First-principles data

When a two-dimensional crystal of 2H-WSSe (1-layer) is calculated with DFT (LDA) (remark: doubtful), the ionization energy is 5.08 eV.

We ran PBE0@PBE on a (010)-oriented surface of Sr2HfO4 in Pbam, orthorhombic (film thickness 10.3 Å) and found that its ionization energy is 6.00 eV.

We ran DFT (PBEsol) on a (10-10)-oriented surface of AgCl in P6_3mc, hexagonal (film thickness 3.6 Å) and found that its ionization energy is 5.59 eV. In the lab, AgCl (Fm-3m) shows an ionisation energy of 6 eV (photoemission threshold).

When a (11-20)-oriented surface of ordered In0.8Al0.2P0.8As0.2 in R3m, rhombohedral (film thickness 4.1 Å) is calculated with DFT (PBEsol), the ionization energy is 5.46 eV.

We ran PBE+D3(BJ) on a sheet of ZrSn2S6 in C2/m (2 layers) and found that its ionization energy is 6.57 eV.

When a two-dimensional crystal of Ge10SiCP12 is calculated with SCAN, the ionization energy is 5.93 eV.

We ran PBE+D3 on a (110)-oriented surface of GaP (film thickness 11.7 Å) and found that its ionization energy is 5.17 eV. In the lab, it shows an ionisation energy of 5.98 eV (single crystal, (110) face, 1x1 surface).

When the (11-20) surface of BaPbSSe in R3m (9.0 Å film) is calculated with DFT (PBE), the ionization energy is 4.12 eV.

When a (010)-oriented surface of Pb3Se2Te in P2_1/m, monoclinic (film thickness 6.6 Å) is calculated with hybrid DFT (HSE06), the ionization energy is 4.82 eV.

We ran HSE06@PBE on a two-dimensional crystal of BN in Fmm2, orthorhombic (1-layer) and found that its ionization energy is 6.64 eV.

We ran DFT (PBEsol) on a (110)-oriented surface of B1 CdSe (film thickness 4.0 Å) and found that its ionization energy is 5.16 eV. Experimentally, CdSe (wurtzite, P63mc) has an ionisation energy of 6.62 eV ((110) face, photothreshold).

We ran PBE+D3(BJ) on a sheet of SnSSe in P3m1 (4 layers) and found that its ionization energy is 6.25 eV.

We ran PBE+D3(BJ) on the (010) surface of CdHg4Se4Te in Imm2 (4.5 Å film) and found that its ionization energy is 5.31 eV.

We ran DFT (r2SCAN) on the (001) surface of rock-salt YbS in Fm-3m (14.1 Å film) (remark: 4f levels left out) and found that its ionization energy is 5.08 eV.

When a two-dimensional crystal of SnPtS2Se2 in C2/m, monoclinic (number of layers: 2) is calculated with optB86b-vdW, the ionization energy is 5.85 eV.

When a two-dimensional crystal of GeCrTe3 is calculated with DFT (PBE), the ionization energy is 4.96 eV.

When a two-dimensional crystal of BiSbTe3 is calculated with SCAN, the ionization energy is 5.35 eV.

We ran DFT (PBEsol) on a (11-20)-oriented surface of alpha-LiAlO2 (film thickness 5.6 Å) and found that its ionization energy is 5.94 eV.

We ran PBE+D3(BJ) on a sheet of β-PbO in Pbcm (2 layers) and found that its ionization energy is 4.69 eV.

We ran DFT (LDA) on a sheet of Ge4NF4Cl in Cm (2 layers) (remark: doubtful) and found that its ionization energy is 4.21 eV.

We ran DFT (LDA) on a (11-20)-oriented surface of ZrSiC2 in R3m, rhombohedral (film thickness 6.6 Å) and found that its ionization energy is 3.84 eV.

We ran HSE06@PBE on the (100) surface of ZrO2 in Pca21 (8.0 Å film) and found that its ionization energy is 8.37 eV.

When a (10-10)-oriented surface of wurtzite BP (film thickness 5.5 Å) is calculated with HSE06@PBE, the ionization energy is 5.87 eV.

When the (11-20) surface of CdZnSe2 in P3m1 (10.3 Å film) is calculated with DFT (r2SCAN), the ionization energy is 5.99 eV.